First-principles data

* amorphous Ga-Zn oxide (Ga:Zn = 1:1), Ga atom (bonded to 4 O; 3.87 Å from the defect) at an O vacancy holding one H (charge +1; as H on metal; the missing O was bonded to 1 Ga and 2 Zn; nearest metals Zn at 1.6 Å, Zn at 1.9 Å, Ga at 2.8 Å, Ga at 3.2 Å and Ga at 3.4 Å): r²SCAN (remark: not checked against measurements; a learned potential made the glass; includes a lasting rearrangement of the glass; without the cell's charged background, about 0.2 eV higher per unit of positive charge; with the core hole its sign may differ) Ga 1s binding energy shift without final-state effects, relative to the Ga average in the defect-free film -0.07 eV, ΔEB(Ga 1s, initial state) with respect to the same site in the defect-free cell -0.09 eV
* In-Ga-Zn oxide (amorphous, 1:4:1 metal atomic ratio), Ga atom (bonded to 5 O; 3.41 Å from the defect) at an O vacancy (charge 0; the missing O was bonded to 1 In and 2 Ga; nearest metals Ga at 1.8 Å, In at 1.8 Å, Ga at 2.6 Å, Ga at 3.3 Å and Ga at 3.3 Å): r²SCAN (remark: not checked against measurements; a learned potential made the glass; with the core hole its sign may differ) Ga 1s binding energy shift without final-state effects, relative to the Ga average in the defect-free film -0.22 eV, ΔEB(Ga 1s, initial state) with respect to the same site in the defect-free cell 0.14 eV